Computed values

We ran LDA+U on Ti2AgNaRb2O6 (C2, monoclinic) (remark: doubtful) and found that its harmonic mean of the directional hole effective masses is 2.297 m_0. When VGaC2 (R3m, rhombohedral) is calculated with optB86b-vdW, the harmonic mean of the directional hole effective masses is 0.837 m_0. We ran r²SCAN on KCsSe3 (Cm, monoclinic) and found that its harmonic mean of the directional hole effective masses is 1.551 m_0. When AgYF4 (R-3m, rhombohedral) is calculated with GGA-PBE (remark: doubtful), the harmonic mean of the directional hole effective masses is 4.389 m_0.